DFT results

TlInGeF6 in P3m1; r²SCAN; per-atom electron population of the occupied Tl(6s) states 1.9; occupied Tl 6s band center relative to the valence band maximum -2.51 eV; per-atom electron population of the occupied Tl(6p) states 0.4; occupied Tl 6p band center relative to the valence band maximum -3.84 eV; per-atom electron population of the occupied In(5s) states 1.8; occupied In 5s band center relative to the valence band maximum -0.82 eV
CaHfO₃ in I4/mcm, no. 140; HSE06; calculated energy gap 5.8 eV